Calculated properties

1. Ti₂Ta₂Pt₄Al₃Cu₅ [No. 42]: DFT (r2SCAN) mean interatomic distance between copper and its 12 nearest neighbouring atoms 2.735 Å